DFT results

Calculations on the reaction RuCpEt(CO)2 → Ru(C5H5)(CO)2* + Et* (RuCpEt(CO)2 = dicarbonyl(cyclopentadienyl)(ethyl)ruthenium) on hydroxylated m-ZrO2(-111) with 4.5 bridging OH/nm² (1.33 nm² periodic slab model) with r2SCAN+rVV10 (remark: not checked against measurements) yield a reaction energy to the adsorbed products, relative to the separated reactants of 0.27 eV.

Calculations on polar orthorhombic (Pca21) HfO2 with Ce on 6.25% of the cation sites (ε = -1% (biaxial), (111) film, Hf30Ce2O64 SQS supercell, uniform P reversal along the tetragonal-mediated path) with r2SCAN+rVV10 yield a cell volume per cation at the saddle point of 33.41 Å^3 and a calculated band gap (at the transition state) of 2.69 eV.

Calculations on the reaction [C4H10O3Si]H* + HfCl4 → [C4H10O3Si]HfCl3* + HCl at a full inhibitor layer of butyltrihydroxysilane (bound by Si(nBu)(OH)3 → SiC4H11O3* + ½ H2; 5.4 per nm²), less one molecule per cell, on bare W(110) (1.48 nm² cell) with rev-vdW-DF2//r2SCAN+rVV10 (remark: not checked against measurements; from a constrained structure, not a true saddle; the reference layer relaxed to a lower form) yield a TS energy relative to separated reactants of 0.42 eV and an activation energy from the adsorbed state of 0.74 eV.

Calculations on the In2S3 analogue of monolayer α-In2Se3 (εxx = εyy = -2%, geometry optimized from a polar structure, bottom metal CN = 4, top metal CN = 6) with r2SCAN+rVV10 (remark: not checked against measurements; another form is lower than the polar one) yield an Ev relative to the top-surface vacuum level (maximum at k = 0.17 × ΓM from Γ) of -7.297 eV and a CBM energy at the Γ point referenced to the top-surface vacuum level of -5.637 eV.

With r2SCAN+rVV10, we obtain for the reaction [C6H5N]H* + Ru(EtCp)2 → [C6H5N]Ru(EtCp)* + EtCpH (Ru(EtCp)2 = bis(ethylcyclopentadienyl)ruthenium) at a full inhibitor layer of aniline (bound by aniline + OH* → C6H6N* + H2O; 2.7 per nm²), less one molecule per cell, on amorphous TiO2 with 4.1 OH per nm² (1.46 nm² cell) (remark: not checked against measurements; one patch of a glass that a learned potential made) a reaction energy to the adsorbed products, relative to the separated reactants of 0.38 eV.

With r²SCAN, we obtain for an O atom (bonded to 2 In, 1 Ga and 1 Zn; 2.48 Å from the defect) at interstitial H (charge +1; as a hydroxyl; nearest metals Zn at 2.2 Å, Zn at 2.5 Å, In at 2.6 Å, In at 2.7 Å and Ga at 2.9 Å) in amorphous In-Ga-Zn oxide (In:Ga:Zn = 5:1:6) (remark: not checked against measurements; a learned potential made the glass; without the cell's charged background, about 0.2 eV higher per unit of positive charge; with the core hole its sign may differ) an initial-state contribution to the O 1s binding energy shift from the average over O atoms in the defect-free film of 0.39 eV and an initial-state oxygen 1s core-electron binding energy minus that of the same atom without the defect of 0.14 eV.

Calculations on a surface Rh atom (bonded to H and 9 Rh, and to C of the adsorbate; level with the adsorbate-free surface's top heavy atom) beside intact adsorbed Ta(NMe2)5 on pristine Rh(111) (adsorbate coverage of 1.01 per nm²) with r2SCAN ΔSCF on r2SCAN+rVV10 geometries (remark: its lab check passed, but had no case like this; at best metastable, as a reacted form is lower) yield a Rh 3d5/2 core-level binding energy relative to EF (calibrated against one experimental peak) of 306.91 eV, a XPS chemical shift of Rh 3d5/2 from the substrate component of -0.31 eV, a Rh 3d5/2 initial-state shift vs. the substrate line of -0.39 eV and a relaxation contribution to the Rh 3d5/2 chemical shift with respect to the substrate peak of 0.08 eV.

With transition-state theory on ωB97M-V//r2SCAN+rVV10, we obtain for the etch step (*O)Si(CH3)3 + HCl(g) + H2O(g) → (*O)SiCl(CH3)2 + CH4(g) + H2O(g) (HCl replacing CH3, with H2O as the proton's relay) on methyl-capped low-cristobalite SiO2(101) with 2.4 trimethylsiloxyl groups and 2.4 OH per nm² (in-plane supercell area: 1.63 nm2) (remark: r2SCAN+rVV10 missed its lab check on barriers; a higher saddle may lie on the way) a log10(k/s⁻¹) from the adsorbed state at 25 °C of -27.3, a log10(k/s⁻¹) from the adsorbed state at 250 °C of -10.2 and a log10(k/s⁻¹) from the adsorbed state at 600 °C of -1.0.

With r2SCAN+rVV10, we obtain for the etch step (*N)2(*NH)Si(OH) + HF(g) → (*N)2SiF(OH)···*NH2 (HF adding across the Si-N back bond (to *NH)) on β-Si3N4(0001) with 6.0 NH2 and 6.0 NH per nm² (1.50 nm² cell) a calculated E_gap (thin slab, incl. surface states, before reaction) of 3.91 eV and a calculated bandgap of the thin slab with surface states in the adsorbed-product configuration of 3.78 eV.

Calculations on an O atom (neighbours In at 2.19 Å (which has 5 O), In at 2.20 Å (5 O), In at 2.27 Å (5 O), In at 2.35 Å (5 O); 2.73 Å from the defect) at an O vacancy holding one H (charge +1; as H on metal; the missing O was bonded to 1 In, 1 Ga and 1 Zn; nearest metals Ga at 2.0 Å, Zn at 2.0 Å, In at 2.2 Å, In at 3.2 Å and In at 3.3 Å) in In-Ga-Zn oxide (amorphous, 4:2:3 metal atomic ratio) with r²SCAN (remark: such values missed their lab check; a learned potential made the glass; includes a lasting rearrangement of the glass) yield a ¹⁷O NMR quadrupolar coupling parameter C_Q of 2.46 MHz and an EFG tensor asymmetry of 0.63.

With r2SCAN+rVV10, we obtain for a surface Si atom (bonded to O and 2 Si, and to O of the adsorbate; 1.4 Å below the adsorbate-free surface's top heavy atom) beside reacted hexafluoroacetylacetone (enol) (inserted into a surface Si-Si bond) on dimerized Si(100) (2×1) fully covered by OH/H pairs, one per dimer, with the OH groups in line along one side of the row (adsorbate coverage of 0.85 per nm²) (remark: other products may be lower) a Si-O bond distance of 1.65 Å, a lower end of the Si–Si bond-length range of 2.35 Å, a longest Si–Si bond length of 2.37 Å and a Si–O(ads) bond length of 1.67 Å.

With transition-state theory on rev-vdW-DF2//r2SCAN+rVV10, we obtain for the reaction H2 → H* + H* (on the surface's metal atoms) on bare TiN(100) (1.16 nm² cell, gas at 10 Pa) (remark: r2SCAN+rVV10 missed its lab check on barriers) an Arrhenius activation energy Ea with the adsorbed state as initial state, T = 250 °C of 1.15 eV, a log10 of the first-order rate constant for reaction of the adsorbed species, in s⁻¹, at 250 °C of 1.1, a log10 of the back-reaction rate constant in s⁻¹ at 250 °C of 8.6 and a log10 of the fraction of impinging molecules that react at 250 °C of -12.8.